Simulation summary

- H diffusion along the Σ11 (113)[1-10] symmetric tilt grain boundary in bcc Mo: PBEsol (remark: the same calculation in r2SCAN missed its lab check) interstitial H E_m ∥ [1-10] 0.40 eV, interstitial H E_m ∥ [33-2] 1.26 eV
- the reaction NiCl2* + Zn* → NiCl* + ZnCl* on Ni(111): optB88-vdW//rev-vdW-DF2 (remark: this method puts whole depositions too far uphill) ΔE_r (each adsorbed species calculated separately) 0.33 eV
- amorphous In-Ga-Zn oxide (In:Ga:Zn = 1:1:2), O atom (bonded to 1 Ga and 2 Zn; 3.03 Å from the defect) at an O vacancy holding one H (charge +1; as H on metal; the missing O was bonded to 1 In, 1 Ga and 2 Zn; nearest metals Ga at 1.8 Å, Zn at 2.2 Å, In at 2.5 Å, Zn at 2.9 Å and Ga at 3.2 Å): HSE06 on r²SCAN geometries (remark: such values missed their lab check; a learned potential made the glass) nuclear quadrupole coupling constant C_Q of ¹⁷O 4.60 MHz
- reactant complex of the gas-phase ligand exchange Hf(N(CH3)2)4 + AlH(CH3)2 → HfH(N(CH3)2)3 + Al(N(CH3)2)(CH3)2, multiplicity: singlet: ωB97X-D3(BJ) entropy with respect to the infinitely separated reactants (298 K, 1 bar) -225.3 J/(mol K), Hf···C separation in the additional bonding contact between the reactants 2.73 angstrom, Mayer bond index of the additional Hf–C bond joining the two reactants 0.26, Hirshfeld fragment charge (first reactant) 0.16 e
- amorphous multicomponent oxide with In, Ga and Zn cations in a mole ratio of 2:1:1, O atom (bonded to 1 In, 1 Ga and 2 Zn; 2.85 Å from the defect) at an O vacancy with one H 2.6 Å away (charge -1; as H on metal; the missing O was bonded to 2 In and 2 Zn; the metals nearest to the vacant site are Zn at 1.6 Å, In at 1.9 Å, In at 2.1 Å, Zn at 2.5 Å and Zn at 3.5 Å): r2SCAN (remark: such values missed their lab check; a learned potential made the glass; metals trap two of the electrons, and in HSE06 such forms are almost never as stable as charge +1) nuclear quadrupole coupling constant C_Q of ¹⁷O 3.05 MHz, η (EFG) 0.61
- a 6-atom Sn cluster on Ir(111), lowest form found, unreacted with the surface: RPBE (remark: the same calculation in r2SCAN+rVV10 missed its lab check; a larger cell may hold a lower, longer shape) energy gain per atom on clustering of isolated adatoms (positive if clustering is favourable) -0.03 eV, detachment energy of one atom to an isolated adatom -0.13 eV, E_b/n relative to isolated gas-phase atoms (positive = bound) 4.04 eV, binding energy relative to separate adsorbed clusters of 4 and 2 atoms (positive if bound) -0.24 eV, binding energy relative to separate adsorbed clusters of 3 and 3 atoms (positive if bound) -0.32 eV
- bare monoclinic HfO2(-111), surface Hf atom (bonded to 6 O, and to Cl of the adsorbate; 1.3 Å below the adsorbate-free surface's top heavy atom; one of 2 alike) beside intact adsorbed MoOCl4, coverage 0.76 per nm²: HSE06 ΔSCF on r²SCAN+rVV10 geometries (remark: its lab check passed, but had no case like this; less sure for a transition metal in a compound) binding energy offset of the hafnium 4f7/2 photoemission peak from the substrate's own peak 0.08 eV
- SiO2(101) (α-cristobalite, 4.9 single silanols/nm²), band of the rock of CH3 bonded to N (mixed with the antisymmetric N-C stretch of CH3 bonded to N; bend of OH bonded to Si; the 3rd highest in wavenumber of 3 such; one mode per cell) at the reacting site before the step O-Mo(NMe2)3* → O-MoH(NMe2)2* + MeN=CH2 (earlier: Mo(NMe2)4 binds at O-H and loses NMe2 as HNMe2), simulation cell of 1.6 nm²: PBEsol (remark: not checked against measurements; rough, from few k-points) total in-plane IR intensity per cell (both components added) 5.0 km/mol
- reaction SiF* → F* + Si* on Si-terminated tetragonal WSi2(112) precovered with 12.1 O per nm², A = 1.24 nm²: harmonic transition-state theory on r²SCAN+rVV10//rev-vdW-DF2 (remark: the same calculation in rev-vdW-DF2 missed its lab check on clean surfaces' barriers; the surface itself rearranges; the layer rearranges into a higher form than its reference, and a lower one may exist; may include a further rebuilding of the surface) log10 of the backward rate constant in site⁻¹ s⁻¹ at 300 °C and unit coverages 0.9
- zinc-blende GaP [F-43m], P on Ga's site, charge -1, spin 1/2, about C3v symmetry, nucleus: Ga with 4 P at 2.32 to 2.38 Å, 4.66 Å from the atom with the most spin, mean of 3 alike: DD-PBE0 on HSE06 geometries (remark: the isotropic part lacks core polarization) Fermi contact term for ⁶⁹Ga -3.89 MHz, ⁶⁹Ga anisotropic hyperfine parameter b (A∥ = a + 2b) 0.32 MHz
- adsorbate-free (100) surface of Si0.5Ge0.5 with p(2×2)-ordered tilted dimers, O atom (bonded to 2 Si and Ge of the surface) of reacted O2 (split into O (on Si) and O (on Ge and Si)), adsorbed at an areal density of 0.82/nm²: PBEsol ΔSCF on r²SCAN+rVV10 geometries (remark: not checked against measurements; one random arrangement of the alloy; other products may be lower) ΔBE(O 1s) vs. gas-phase H2O (reference O bonded to 2 H) -3.32 eV
- amorphous Al2O3 surface at a coverage of 7.2 OH per nm², Si atom (in Cl5Si2; bonded to 2 Cl and Si, and to O of the surface) of the adsorbed product of the step O-H* + Si2Cl6 → O-Si(SiCl3)Cl2* + HCl (SiCl3 = trichlorosilyl), adsorbed at an areal density of 0.90/nm²: r²SCAN ΔSCF on r²SCAN+rVV10 geometries (remark: not checked against measurements; one small patch, and a learned potential made the glass; the surface is metastable, as it has a lower form; the product may have lower forms) Si 2p3/2 core-electron binding energy shift (ΔCEBE) relative to Si bound to 3 Cl and Si in an isolated Si2Cl6 molecule -1.83 eV, initial-state contribution to the Si 2p3/2 core-level shift relative to Si bonded to 3 Cl and Si in gas-phase Si2Cl6 -1.21 eV, Si 2p3/2 final-state shift vs. Si with 3 Cl and one Si as nearest neighbors in Si2Cl6 vapor -0.62 eV
- bare Co(0001), surface Co atom (bonded to H and 9 Co; level with the adsorbate-free surface's top heavy atom; one of 4 alike) beside reacted H2Se (split into Se (on Co) and 2 × H (on Co)), coverage 1.19 per nm²: RPBE ΔSCF on r²SCAN+rVV10 geometries (remark: its lab check passed, but had no case like this; its calibration, in a metal, may not carry over; other products may be lower; about the mean of a spin-split line) Co 2p3/2 BE (vs. E_F, one-point calibration to experiment) 778.17 eV
- hawleyite (CdS), interstitial Mn: r2SCAN manganese Bader net charge at a total defect charge of +2 1.17 e
- reaction Ti(cyclo[CCHCHCHCH])(Cp)* → Ti(Cp)* + cyclo[CCHCHCHCH]* on Si/Ti-terminated C54-TiSi2(131) (axes a < b < c): rev-vdW-DF2 (remark: the saddle has no imaginary mode on a rigid slab) breaking Ti-C bond distance at the TS 3.05 angstrom, transition-state net Bader charge of the adsorbate -0.44 e, ZPE correction to the forward barrier 0.00 eV
- layered hexagonal AlN doped with 33.3 cat% Y, held flat, epitaxially strained to the (0001) plane of the wurtzite phase at -2% biaxial strain, single Al32Y16N48 SQS: LDA (remark: not checked against measurements) total energy relative to the wurtzite-structure film 424.1 meV per formula unit